{"compound": "tin oxide (SnO)", "system": "N_O in a sheet, 12.5% N-doped", "method": "LDA", "electron work function [eV]": 5.2}
{"compound": "Ni3P", "space_group": "Cmcm", "system": "(001) surface, 16.4 Å film", "method": "HISS", "electron work function [eV]": 4.3}
{"compound": "intermetallic CoAuSn4", "space_group": "P4/mmm, tetragonal", "system": "(1 0 1)-oriented surface, d_slab = 14.8 Å", "method": "GGA-PBEsol", "electron work function [eV]": 4.2}
{"compound": "intermetallic LaPtGa3", "space_group": "I4mm, tetragonal", "system": "(1 0 0)-oriented surface, d_slab = 6.5 Å", "method": "r²SCAN", "electron work function [eV]": 4.0}